## ThReB4 (space group Cmmm), -1% biaxial strain in the (001) plane
MACE-MPA-0 (machine-learned potential) results
volume: 11 Å³/atom

## C<sub>3</sub>HfNTi<sub>3</sub> (space group #160)
PBEsol results
volume: 10 Å³/atom